DFT results

InGa4AlNP5 in Cm by r2SCAN0 → alloy formation enthalpy from the Cm parent compounds In₅AlNP₅ and Ga₅AlNP₅ -43.93 meV per atom